Formula & System & Functional & Remark & Activation energy for molecular desorption from the Arrhenius equation at 250 °C [eV] & log10 of the rate constant for non-dissociative desorption in s⁻¹ at 150 °C & log10 of the rate constant for non-dissociative desorption in s⁻¹ at 250 °C & log10 of the rate constant for non-dissociative desorption in s⁻¹ at 350 °C & log10 of the rate constant for non-dissociative desorption in s⁻¹ at 450 °C \\
\hline
SiOCH model surface of methylated a-SiO₂ (2.8 Si-CH₃/nm², 1.4 OH/nm²) & pyridine adsorbed, in-plane cell area 1.45 nm² & transition-state theory on rev-vdW-DF2//r2SCAN+rVV10 & not checked against measurements; one patch of a glass that a learned potential made; the slab may have a lower form & 0.71 & 8.1 & 9.7 & 10.8 & 11.6 \\